Calculated properties

| compound | system | functional | remark | result |
|---|---|---|---|---|
| OH- and H-passivated Si(100)-2×1 with one of each per dimer, lined up on opposite sides of the dimer row | reaction O-H* + ZrCl4 → O-ZrCl3* + HCl (first ligand exchange), 1.18 nm² cell | transition-state theory on r2SCAN+rVV10 | this method missed its lab check on barriers | base-10 logarithm of the forward reaction rate constant (s⁻¹) from the adsorbed complex at 100 °C 5.0; base-10 logarithm of the forward reaction rate constant (s⁻¹) from the adsorbed complex at 200 °C 6.7; base-10 logarithm of the forward reaction rate constant (s⁻¹) from the adsorbed complex at 300 °C 7.7; base-10 logarithm of the forward reaction rate constant (s⁻¹) from the adsorbed complex at 400 °C 8.5 |
| a-SiO₂ with 4.1 OH/nm² | reaction (O)2Hf(NEtMe)2* + H2O → (O)2Hf(NEtMe)(OH)* + HNEtMe (co-reactant's ligand exchange; following O-H* + Hf(NEtMe)4 → O-Hf(NEtMe)3* + HNEtMe and then O-H* + O-Hf(NEtMe)3* → (O)2Hf(NEtMe)2* + HNEtMe; the grafted Hf is bonded to two O of the surface), 1.45 nm² cell | transition-state theory on HSE06-D3(BJ)//r2SCAN+rVV10 | r2SCAN+rVV10 missed its lab check on barriers; one patch of a glass that a learned potential made; the products lie above the transition state; the reference surface relaxed to a lower form | log10 of the surface reaction rate constant in s⁻¹, starting from the adsorbed state, at 100 °C 10.9; log10 of the surface reaction rate constant in s⁻¹, starting from the adsorbed state, at 200 °C 11.2; log10 of the surface reaction rate constant in s⁻¹, starting from the adsorbed state, at 300 °C 11.4; log10 of the surface reaction rate constant in s⁻¹, starting from the adsorbed state, at 400 °C 11.6 |